Crystal & Space group & System & Method & Remark & Result & expt. \\
\hline
Bi1 Cl6 Pd1 & C2/m, no. 12 & - & r²SCAN+rVV10 shifted to the HSE06 gap & - & refractive index at a wavelength of 589 nm 1.46 & - \\
Cr3 Cu2 Hf1 Se8 & R3̄m, no. 166 & - & r²SCAN + SOC & - & μ_orb of Cr (spins ∥ c) -0.001 Bohr magnetons; m_orb(Cr) for M ∥ a -0.004 Bohr magnetons & - \\
Mo2C & Pnnm & - & DFT-r2SCAN & - & spectral extent of optical hyperbolicity 0.00 eV & - \\
iron(II) iodide & C2/m, no. 12 & - & DFT-HSE06 & - & calculated bandgap 2.9 eV & - \\
orthorhombic Y₂TiO₅ & Pnma, no. 62 & Ho at the Y position (HoY), Wyckoff 4c, x = 0.12, y = 0.25, z = 0.22, in the chemical potential limit that most favors the defect & r²SCAN with HSE06 band edges & - & defect formation energy of the 0 charge state for E_F at the valence band edge 0.00 eV & - \\
CuPt-ordered GaAlAs2 & R3m & interstitial Al & r²SCAN with HSE06 band edges & - & charge-state transition level (+3/+1) referenced to the VBM 0.31 eV; charge-state transition level (+3/+1) under the CBM 1.41 eV & - \\
Sc3CoRh2 & P4/mmm & - & DFT-r2SCAN & - & Ranganathan–Ostoja-Starzewski anisotropy index 0.13 & - \\
Ba1 O9 Rb1 Sc1 Si3 & P2₁/c, no. 14 & La at the Ba position (LaBa), in the growth environment that most promotes this defect & r²SCAN with HSE06 band edges & further charges may be stable & formation energy (E_F = E_g/2) -0.44 eV & - \\
Sn₀.₀₉₃₇₅Si₀.₉₀₆₂₅–Ge heterointerface, (001) orientation, at the in-plane lattice constant of Si₀.₂₅Ge₀.₇₅ & - & - & HSE06 + SOC & the electron barrier from the first layer into the second missed its lab check & calculated E_g(Sn0.09375Si0.90625) 0.804 eV & - \\
Cr1 Ni1 Pt2 & P4/mmm, no. 123 & - & r²SCAN + SOC & - & μ_orb of Ni (spins ∥ c) 0.022 Bohr magnetons; m_orb(Ni) for M ∥ a 0.006 Bohr magnetons & - \\
O11 Pb2 Se2 V2 & P1̄, no. 2 & using the r²SCAN-relaxed structure & G0W0 from HSE06 & - & calculated bandgap 4.3 eV & O11 Pb2 Se2 V2 (triclinic): band gap = 2.39 eV \\
Br8 Pa2 Se1 & C2/m, no. 12 & - & r²SCAN+rVV10 shifted to the HSE06 gap & - & linear absorption coefficient (direct transitions, 589 nm) 8.3 per μm & - \\
AgAlSiS4 & I-4 & - & DFT-r2SCAN & - & single-axis rms displacement u_rms (Ag, 0 K) 0.052 Å; single-axis rms displacement u_rms (Al, 0 K) 0.052 Å; single-axis rms displacement u_rms (Si, 0 K) 0.049 Å; single-axis rms displacement u_rms (S, 0 K) 0.054 Å & - \\
In3 Ir1 Mg3 Pt2 & P6̄2m, no. 189 & - & DFT-r2SCAN & - & Ir quadrupolar coupling constant C_Q (absolute value) 399 MHz; max. NQR freq. (Ir) 200 MHz; V_zz at the Pt nucleus 5.86 ×10²¹ V/m²; quadrupole asymmetry parameter for platinum 0.00 & - \\
N2 Se1 Zr2 & P6₃/mmc, no. 194 & positive charge carriers (holes) & HSE06 + SOC & - & maximum power factor divided by relaxation time at 600 K with a Seebeck coefficient magnitude of at least 100 μV/K 15 ×10¹⁰ W/(m K² s) & - \\
CuAuO2 & P63/mmc & - & DFT-r2SCAN & - & paramagnetic Curie–Weiss temperature 245 K & - \\
Au1 Sr1 Te3 Y1 & Pnma, no. 62 & recoil-free γ-ray resonance absorption by gold-197 & r²SCAN+rVV10 & - & quadrupole splitting ΔE_Q of Au 0.48 mm/s; V_zz at the Au nucleus 4.45 ×10²¹ V/m²; quadrupole asymmetry parameter for gold 0.30 & - \\
F5 K1 & P1̄, no. 2 & - & DFT-HSE06 & - & calculated bandgap 4.1 eV & - \\
Mg1 Na2 Pa1 Se4 & P2/m, no. 10 & - & r²SCAN+rVV10 & - & n(Pa 6d) per atom summed over filled states 2.4; n(Pa 5f) per atom summed over filled states 1.8; Pa 5f-band center vs. VBM (occupied states) -1.05 eV; n(Se 4p) per atom summed over filled states 4.9; Se 4p-band center vs. VBM (occupied states) -3.07 eV & - \\
La2 O5 Se2 Zr2 & I4/mmm, no. 139 & - & r²SCAN + SOC & - & intrinsic carrier concentration at 900 K 2.9e+14 per cm³ & - \\
La2CoGe & P21/m & - & r²SCAN + SOC & - & orbital magnetic moment of cobalt with spins along [1 0 −0.39] 0.089 Bohr magnetons & - \\
lithium lanthanum tetraphosphate & C2/c, no. 15 & mobile electrons & HSE06 + SOC & - & 900 K Seebeck coefficient when doped to 1e+18 carriers per cubic centimeter -574 μV K⁻¹; 900 K Seebeck coefficient when doped to 1e+19 carriers per cubic centimeter -377 μV K⁻¹; 900 K Seebeck coefficient when doped to 1e+20 carriers per cubic centimeter -193 μV K⁻¹; 900 K Seebeck coefficient when doped to 1e+21 carriers per cubic centimeter -58 μV K⁻¹ & - \\
bilayer with MoSi₂N₄ on top of BiTeI & - & - & HSE06 with a spin-orbit shift & - & calculated E_g(BiTeI) 0.974 eV; calculated E_g(MoSi₂N₄) 2.396 eV & - \\
Ba1 Er1 Fe4 O7 & C2, no. 5 & - & r²SCAN+U shifted to the HSE06 gap & 4f levels left out & linear absorption coefficient (direct transitions, 589 nm) 15 per μm & - \\
C1 Mn2 Sc1 Si1 & Cmcm, no. 63 & - & r²SCAN + SOC & - & magneto-crystalline anisotropy energy density K_MCA 0.0045 MJ/m³; magnetocrystalline anisotropy energy 0.0009 meV per magnetic atom & - \\
Cd1 Cu2 S1 Se3 Si1 & Cm, no. 8 & - & GW (G0W0 from r²SCAN) & - & calculated bandgap 1.7 eV & - \\
calcite-type InBO3 & R-3c & Mg on In's site, in the growth that favours it most & r²SCAN with HSE06 band edges & further charges may be stable & formation energy (E_F = E_g/2) 0.57 eV & - \\
Cu₂O(110) [Pn3̄m] on top of TlBiS₂(101̄4) [R3̄m] & - & - & r²SCAN+rVV10 with HSE06 band edges & this method missed its lab check & valence band offset ΔE_v (positive if lower in TlBiS₂) -0.03 eV; conduction band offset ΔE_c (positive if lower in TlBiS₂) 1.69 eV & - \\
Au2 Rh1 Sr8 & C2/m, no. 12 & - & DFT-r2SCAN & - & V_zz at the Au nucleus -12.0 ×10²¹ V/m²; quadrupole asymmetry parameter for gold 0.24; Au quadrupolar coupling constant C_Q (absolute value) 158 MHz; max. NQR freq. (Au) 79.9 MHz & - \\
ordered Sc₀.₂₅Al₀.₇₅N & Cm, no. 8 & Al self-interstitial (Alᵢ) & DFT-HSE06 & - & acceptor ionization energy (0/-1) 4.83 eV; charge-state transition level (0/-1) under the CBM 0.20 eV & - \\
tin(IV) pyrophosphate & P2₁/c, no. 14 & - & DFT-r2SCAN & - & √⟨u_a²⟩ of O at 298 K 0.101 Å; square root of the b-axis mean-square displacement of O at 298 K 0.099 Å; root mean square atomic displacement (O, ∥ c, 298 K) 0.101 Å & - \\
Au2 F5 & C2/c, no. 15 & - & r²SCAN shifted to the HSE06 gap & - & refractive index at a wavelength of 589 nm 1.50 & - \\